First-principles data

(101) facet of SiO2 in the α-cristobalite phase capped with 4.9 Cl per nm², surface Si atom (bonded to 3 O, and to C of the adsorbate; 2.3 Å below the adsorbate-free surface's top heavy atom) beside reacted GaMe3 (split into C2H6ClGa (with Cl from the slab, with no bond to the surface) and CH3 (on Si)), 0.61 nm⁻² coverage
functional: r²SCAN+rVV10
remark: other products may be lower
min. Si-O bond distance: 1.63 angstrom
largest bonded Si–O distance: 1.64 angstrom
d(Si–C_ads): 1.83 angstrom